1. NiAs-type niobium monosulfide, +1.5% biaxial strain parallel to (101̄0): HSE06 computed band gap Eg 0.00 eV